A15 niobium-germanium; DFT (PBEsol); N(E) within ~0.4 eV of EF 1.106 states/eV per atom